DFT results

Compound  Symmetry  Case  Method  Remark  Result
N2 on Si-terminated HfSi(210) (b < c < a setting)  -  -  optB88-vdW//rev-vdW-DF2  the same calculation in rev-vdW-DF2 missed its lab check on binding energies  adsorption free energy in the harmonic approximation at 200 °C and 10 Pa 0.31 eV; adsorption free energy in the harmonic approximation at 300 °C and 10 Pa 0.52 eV; adsorption free energy in the harmonic approximation at 400 °C and 10 Pa 0.73 eV
Ge2Hf  Cmcm  structure optimized with r2SCAN, axes chosen so that b > a > c  DFT (r2SCAN)  -  areal ballistic conductance for transport normal to the (111) plane 0.377 ×10¹⁵ S/m²
initially bare monoclinic ZrO2(-111), after adsorbing 10.5 HCl per nm²  -  removal of one surface atom as H2O(g), 1.33 nm² cell  r2SCAN+rVV10  not checked against measurements; a rebuilt layer, which a real surface needn't reach; an upper bound  ΔE_removal at the most favorable site found, with any ligands drawn from the surface 1.01 eV
In-Ga-Zn oxide (amorphous, 5:1:3 metal atomic ratio)  -  In atom (bonded to 6 O; 3.51 Å from the defect) at interstitial H (charge -1; as H on metal; nearest metals Zn at 1.7 Å, In at 1.7 Å, Zn at 2.5 Å, In at 3.1 Å and In at 3.3 Å)  DFT (r2SCAN)  not checked against measurements; a learned potential made the glass; usually not the lowest form at this charge; without the cell's charged background, about 0.2 eV higher per unit of positive charge; with the core hole its sign may differ  initial-state In 1s core-level binding energy shift relative to the In average in the defect-free film -0.42 eV; initial-state ΔBE(In 1s) vs. the same atom without the defect -0.39 eV
polar Pca2₁ ZrO2 containing Al on 6.25% of cation sites together with compensating O-site vacancies on 1.56% of O sites  -  ε_xx = ε_yy = +2% referred to the polar phase's (001) plane, this phase's own lowest-energy orientation, one SQS realization, Zr30Al2O63  r2SCAN+rVV10  not checked against measurements; the polar phase is strongly distorted  total energy relative to the ferroelectric orthorhombic (Pca2_1) film -10.8 meV per formula unit
AlMo3  Pm-3n  random distribution of interstitial oxygen, mean over directions with stationary atoms, 6.2 defects for every 100 sites of the host lattice  LDA + Kubo-Greenwood on PBEsol geometries  not checked against measurements  ρ_res 103 micro-ohm cm; specific residual resistivity of the defects ρ_0/c 16 μΩ cm per % of sites
Ag adatom on suspended graphene with a V_4 vacancy (a C atom plus its three nearest neighbours)  -  initial adsorption site, periodic layer of 68 atoms per supercell  r2SCAN+rVV10  -  work function on the adatom side of the sheet 4.43 eV
SiHN(CH3)2 surface species on C54-TiSi2(131) with Si and Ti in the outermost layer (axis lengths a < b < c)  -  -  rev-vdW-DF2  -  Si–H bond distance in the adsorbate 1.64 Å
InGaZnO4  P2/m  N on O's site next to a vacancy of In, Ga and Zn ordered in rows, charge +4, C1 symmetry, local vibrational mode: the highest of 5  PBEsol at r2SCAN's lattice  its lab check passed, but had no case like this; the structure may be metastable in r2SCAN  harmonic wavenumber 1485 cm^-1
In-Ga-Zn oxide (amorphous, 2:1:1 metal atomic ratio)  -  O atom (bonded to 2 In and 2 Zn; 3.89 Å from the defect) at interstitial H (charge +1; as a hydroxyl; nearest metals Zn at 2.5 Å, Ga at 2.5 Å, In at 2.6 Å, Ga at 2.7 Å and In at 2.8 Å)  DFT (r2SCAN)  such values missed their lab check; a learned potential made the glass  ¹⁷O quadrupole coupling constant (C_Q) 2.08 MHz; quadrupolar asymmetry parameter η_Q 0.84
m-Hf0.5Zr0.5O2 (001) slab in vacuum (P21/c, 8 cation layers)  -  Hf/Zr in alternate layers, double-sided adsorption, 2 H2O per side, cell area 27 Å²  one-shot HSE06 on r2SCAN+rVV10 orbitals and geometries  not checked against measurements  formation energy relative to monoclinic P21/c bulk and gas-phase H2O at 0 K 6.1 meV per cation; E(parent bulk) − E(monoclinic P21/c bulk) 0.1 meV per cation
4H-SiC(000-1) with all other sites capped by H  -  reaction C2H2(g) → C2H2* (addition to dangling bonds; one C atom bonds to each site) at two neighbouring top atoms (bare C and bare C), A = 0.98 nm² per surface cell  r2SCAN+rVV10  -  change in zero-point energy on adsorption, before reaction 0.02 eV; ΔZPE of reaction (separated reactants → product) 0.19 eV
monoclinic HfO2  -  Ni_{i}, charge -1, spin 1/2, about C1 symmetry, nucleus: Hf with 7 O at 2.04 to 2.29 Å, 4.24 Å from the atom with the most spin  r2SCAN on HSE06 geometries  hardly checked against measurements for such a metal; this charge is never the stable one; the orbital term is left out, and may be large; the isotropic part lacks core polarization  ¹⁷⁷Hf isotropic hyperfine parameter a_iso 43.6 MHz; ¹⁷⁷Hf dipolar HFC A_dip (A∥ = A_iso + 2A_dip) 0.97 MHz
C  Fd-3m  under hydrostatic tension  DFT (r2SCAN)  -  ΔV/V_0 at an average linear strain of 12% 40.5 %; ΔV/V_0 at an average linear strain of 14% 48.2 %; ΔV/V_0 at an average linear strain of 16% 56.1 %; ΔV/V_0 at an average linear strain of 18% 64.3 %; ΔV/V_0 at an average linear strain of 20% 72.8 %; ΔV/V_0 at an average linear strain of 22% 81.6 %
amorphous In-Ga oxide (In:Ga = 1:2)  -  Ga atom (neighbours O at 1.86, 1.88 and 1.89 Å; nearest metal Ga at 3.05 Å; 1.75 Å from the defect) with the most spin in its sphere at an O vacancy (charge +1; the missing O was bonded to 1 In and 2 Ga; nearest metals Ga at 1.8 Å, Ga at 1.9 Å, In at 2.0 Å, Ga at 3.0 Å and Ga at 3.3 Å)  DFT (r2SCAN)  not checked against measurements; a learned potential made the glass; this method's Ga and In couplings were 30 to 70% too small in two measured radicals; the isotropic part lacks core polarization; this form is never the stable one in HSE06  A_iso(⁶⁹Ga) 1899 MHz; ⁶⁹Ga principal hyperfine coupling (smallest in magnitude) 1844 MHz; intermediate-magnitude principal value of the ⁶⁹Ga hyperfine tensor 1846 MHz; ⁶⁹Ga hyperfine tensor eigenvalue of greatest magnitude 2006 MHz
surface reaction CHNH_ads → HCN_ads + H_ads on NiSi(010) terminated by both Ni and Si atoms (axis convention b < a < c)  -  -  RPBE//rev-vdW-DF2  -  energy barrier for the surface reaction from the adsorbed initial state 1.26 eV
single Ni atom on free-standing ML 1H-WSe2 with one empty Se column  -  adsorbed state, relaxed  r2SCAN+rVV10  -  q_Bader(Ni) -0.07 e; atomic moment of nickel by Hirshfeld analysis 0.00 μ_B; spin moment of the whole cell (N↑ − N↓) 0 μ_B; closest Ni–W distance 2.46 Å
elementary step SiHN(CH3)2* → N(CH3)2* + SiH* over the Si termination of hexagonal MoSi2(10-11)  -  -  optB88-vdW//rev-vdW-DF2  not checked against measurements  energy change of the surface reaction, each species adsorbed on its own -0.03 eV
anatase TiO2  I41/amd  Al on Ti's site next to F on O's site, charge 0, atom: Ti with 5 O at 1.83 to 1.98 Å and 1 F at 2.09 Å, 2.1 Å from the defect  PBEsol ΔSCF on r2SCAN geometries  such values missed their lab check, which had only other elements  change in titanium 2p binding energy from its perfect-crystal value 0.01 eV
gaseous IrH(CO)4  -  10 Pa partial pressure, N2 buffer gas at 100 Pa  unimolecular rate theory on ωB97M(2)//PBE0-D3(BJ)  the same calculation in ωB97M-V missed its lab check on main-group rates  log10 of the upper limit to the total single-step unimolecular decomposition rate in s⁻¹ at 100 °C 1.6; log10 of the upper limit to the total single-step unimolecular decomposition rate in s⁻¹ at 200 °C 3.8; log10 of the upper limit to the total single-step unimolecular decomposition rate in s⁻¹ at 300 °C 5.0; log10 of the upper limit to the total single-step unimolecular decomposition rate in s⁻¹ at 400 °C 5.8
gaseous ZrF2(OH)  -  name: difluoro(hydroxo)zirconium  B2GP-PLYP-D3(BJ)//ωB97X-D3(BJ)  not checked against measurements  vertical IE 7.59 eV; adiabatic ionization energy 7.35 eV; vertical electron affinity 0.67 eV; AEA 0.75 eV; vertical photodetachment energy of the anion 1.04 eV
aqueous-phase scission of the gallium–arsenic bond in Ga(OH)2(H2O)-AsH2 (a molecular model for GaAs) by HF  -  extra explicit waters: 3, etchant: 1 M, path: new group binds to the metal first  ωB97M-V/SMD//B3LYP-D4  this method missed its lab check; the metal has fewer neighbors than in many solids, so may react far more easily than its film; the metal may hold too few waters; ωB97M-V's barriers on metals are below measured ones  gas-phase electronic component of the free-energy barrier at 25 °C 111.1 kJ/mol; implicit solvation contribution to the free energy barrier at 25 °C -26.1 kJ/mol; ZPE part of the Gibbs barrier (25 °C) -10.5 kJ/mol; thermal enthalpy component of the free energy barrier at 25 °C -3.7 kJ/mol; entropy term (-TΔS) of the free energy barrier at 25 °C 9.7 kJ/mol
amorphous In-Ga-Zn oxide (In:Ga:Zn = 5:1:6)  -  O atom (neighbours Zn at 1.88 Å (which has 4 O), Zn at 1.94 Å (4 O), Zn at 2.00 Å (4 O), In at 2.20 Å (6 O); 2.39 Å from the defect) at interstitial H (charge 0; as H on metal; nearest metals Zn at 1.7 Å, In at 2.3 Å, In at 2.5 Å, In at 3.1 Å and Zn at 3.2 Å)  HSE06 on r2SCAN geometries  a learned potential made the glass; the structure isn't a minimum in HSE06; this form is never the stable one in HSE06  s-channel spin population in the atom's projector augmented-wave sphere 0.004 electrons; p component of the local spin magnetization in the PAW sphere 0.094 electrons
polar orthorhombic (Pca21) Hf0.5Zr0.5O2 with La on 6.25% of the cation sites and compensating vacancies on 1.56% of the O sites  -  (111) film at -2% biaxial strain, one quasi-random Hf15Zr15La2O63 cell, lowest unconstrained path found for polarization reversal in 32 formula units  HSE06 on r2SCAN+rVV10 geometries  -  computed VBM–CBM gap (at the transition state) 5.26 eV